Compound	Symmetry	Case	Theory	Remark	Be 1s XPS chemical shift relative to the defect-free host [eV]	Initial-state Be 1s binding-energy shift with respect to the pristine crystal [eV]	Final-state contribution to the Be 1s core-level shift relative to the perfect crystal [eV]
wurtzite BeO	P63mc	vacancy of O next to interstitial H, charge -1, atom: Be with 1 H at 1.36 Å and 3 O at 1.70 to 1.81 Å, 1.4 Å from the defect	r2SCAN ΔSCF	such values missed their lab check, which had only other elements	-1.41	-0.55	-0.86